Calculated properties

r2SCAN predicts that a neutral Cd-on-Sb antisite in La2Cd2PSbO2 [P4mm] (32-atom cell, from the pure elements) (remark: doubtful) has an energy of formation of 1.87 eV. PBEsol gives neutral Ga on the Si site (Ga_{Si}) in trigonal Ga₂CdSiO₆ [P3̄m1] (40-atom cell, chemical potentials of the pure elements) (remark: doubtful) an energy of formation of 2.14 eV.